First-principles data

At the DFT-r2SCAN level, NaO8Rh3Tl2 in R3m shows a plasma frequency of 0.37 eV, an rms electron group velocity at EF of 1.21 ×10⁵ m/s, a resistivity–mean free path product (ρλ) of 496 ×10⁻¹⁶ Ω m², a smallest principal plasma frequency of 0.33 eV, a plasma frequency along the direction where it is highest of 0.44 eV and a ρλ along the most favorable axis of 372 ×10⁻¹⁶ Ω m².
At the r2SCAN+U level, O12Sr4TaTi3 in Im-3m shows a plasma frequency of 2.38 eV, an rms electron group velocity at EF of 4.18 ×10⁵ m/s, a resistivity–mean free path product (ρλ) of 37.8 ×10⁻¹⁶ Ω m² and a current spin polarization of 92 %.
According to r2SCAN+rVV10, BiCaZr in I4/mmm has a plasma frequency of 3.16 eV, an rms electron group velocity at EF of 3.74 ×10⁵ m/s, a resistivity–mean free path product (ρλ) of 21.5 ×10⁻¹⁶ Ω m², a smallest principal plasma frequency of 1.62 eV, a plasma frequency along the direction where it is highest of 3.70 eV and a ρλ along the most favorable axis of 15.9 ×10⁻¹⁶ Ω m².
At the DFT-r2SCAN level, BaMg4In2 in R-3m shows a plasma frequency of 3.57 eV, an rms electron group velocity at EF of 5.83 ×10⁵ m/s, a resistivity–mean free path product (ρλ) of 23.5 ×10⁻¹⁶ Ω m², a smallest principal plasma frequency of 2.79 eV, a plasma frequency along the direction where it is highest of 3.91 eV and a ρλ along the most favorable axis of 20.1 ×10⁻¹⁶ Ω m².
According to DFT-r2SCAN, AuBa4Pd3 in Pmm2 has a plasma frequency of 2.79 eV, an rms electron group velocity at EF of 4.68 ×10⁵ m/s, a resistivity–mean free path product (ρλ) of 32.3 ×10⁻¹⁶ Ω m², a smallest principal plasma frequency of 2.56 eV, a plasma frequency along the direction where it is highest of 2.98 eV and a ρλ along the most favorable axis of 30.1 ×10⁻¹⁶ Ω m².
At the r2SCAN+rVV10 level, AsBa2Bi2In2 in C2/m shows a plasma frequency of 4.38 eV, an rms electron group velocity at EF of 9.54 ×10⁵ m/s, a resistivity–mean free path product (ρλ) of 26.2 ×10⁻¹⁶ Ω m², a smallest principal plasma frequency of 1.03 eV, a plasma frequency along the direction where it is highest of 5.49 eV and a ρλ along the most favorable axis of 16.9 ×10⁻¹⁶ Ω m².
At the DFT-r2SCAN level, inverse Heusler InMn2Ni shows a plasma frequency of 4.46 eV, an rms electron group velocity at EF of 4.98 ×10⁵ m/s, a resistivity–mean free path product (ρλ) of 12.8 ×10⁻¹⁶ Ω m² and a current spin polarization of -21 %.
At the DFT-r2SCAN level, CuNi9Sc2 in P4/mmm shows a plasma frequency of 3.60 eV, an rms electron group velocity at EF of 2.59 ×10⁵ m/s, a resistivity–mean free path product (ρλ) of 12.8 ×10⁻¹⁶ Ω m², a smallest principal plasma frequency of 2.52 eV, a plasma frequency along the direction where it is highest of 4.03 eV and a ρλ along the most favorable axis of 10.3 ×10⁻¹⁶ Ω m².
According to DFT-r2SCAN, Ta2Ni3Si in R-3m has a plasma frequency of 3.62 eV, an rms electron group velocity at EF of 3.68 ×10⁵ m/s, a resistivity–mean free path product (ρλ) of 14.7 ×10⁻¹⁶ Ω m², a smallest principal plasma frequency of 3.37 eV, a plasma frequency along the direction where it is highest of 4.07 eV and a ρλ along the most favorable axis of 11.8 ×10⁻¹⁶ Ω m².
According to DFT-r2SCAN, In7Rh5 in I4mm has a plasma frequency of 3.18 eV, an rms electron group velocity at EF of 3.56 ×10⁵ m/s, a resistivity–mean free path product (ρλ) of 18.9 ×10⁻¹⁶ Ω m², a smallest principal plasma frequency of 2.45 eV, a plasma frequency along the direction where it is highest of 3.49 eV and a ρλ along the most favorable axis of 15.9 ×10⁻¹⁶ Ω m².
At the DFT-r2SCAN level, PdRh3Sb4Sr2 in P-4m2 shows a plasma frequency of 4.12 eV, an rms electron group velocity at EF of 5.25 ×10⁵ m/s, a resistivity–mean free path product (ρλ) of 16.2 ×10⁻¹⁶ Ω m², a smallest principal plasma frequency of 2.78 eV, a plasma frequency along the direction where it is highest of 4.65 eV and a ρλ along the most favorable axis of 12.5 ×10⁻¹⁶ Ω m².
At the DFT-r2SCAN level, MoRhV in P4/nmm shows a plasma frequency of 4.63 eV, an rms electron group velocity at EF of 4.70 ×10⁵ m/s, a resistivity–mean free path product (ρλ) of 11.5 ×10⁻¹⁶ Ω m², a smallest principal plasma frequency of 3.11 eV, a plasma frequency along the direction where it is highest of 5.23 eV and a ρλ along the most favorable axis of 8.87 ×10⁻¹⁶ Ω m².
At the DFT-r2SCAN level, Ir2MnZr in P4/mmm shows a plasma frequency of 4.38 eV, an rms electron group velocity at EF of 6.28 ×10⁵ m/s, a resistivity–mean free path product (ρλ) of 16.9 ×10⁻¹⁶ Ω m², a smallest principal plasma frequency of 4.07 eV, a plasma frequency along the direction where it is highest of 4.94 eV and a ρλ along the most favorable axis of 13.1 ×10⁻¹⁶ Ω m².
According to DFT-r2SCAN, C2Ga2Mn3Ti in P3m1 has a plasma frequency of 2.45 eV, an rms electron group velocity at EF of 2.84 ×10⁵ m/s, a resistivity–mean free path product (ρλ) of 25.4 ×10⁻¹⁶ Ω m², a smallest principal plasma frequency of 1.45 eV, a plasma frequency along the direction where it is highest of 2.82 eV and a ρλ along the most favorable axis of 20.2 ×10⁻¹⁶ Ω m².
According to DFT-r2SCAN, AuCa3Pd in P21/c has a plasma frequency of 2.61 eV, an rms electron group velocity at EF of 3.59 ×10⁵ m/s, a resistivity–mean free path product (ρλ) of 27.5 ×10⁻¹⁶ Ω m², a smallest principal plasma frequency of 2.26 eV, a plasma frequency along the direction where it is highest of 2.82 eV and a ρλ along the most favorable axis of 23.1 ×10⁻¹⁶ Ω m².
According to DFT-r2SCAN, MgPdZn in Cmcm has a plasma frequency of 6.26 eV, an rms electron group velocity at EF of 9.65 ×10⁵ m/s, a resistivity–mean free path product (ρλ) of 12.6 ×10⁻¹⁶ Ω m², a smallest principal plasma frequency of 5.47 eV, a plasma frequency along the direction where it is highest of 6.87 eV and a ρλ along the most favorable axis of 10.7 ×10⁻¹⁶ Ω m².